DFT results

Sc₆Mg₅Sb (space group Cmmm), Sb-121 Moessbauer spectrometry by r²SCAN → Sb isomer shift relative to InSb 1.37 mm/s, quadrupolar coupling constant at the Sb nucleus 0.82 mm/s, electric field gradient V_zz at Sb -1.87 ×10²¹ V/m², Sb quadrupolar asymmetry parameter η_Q 0.92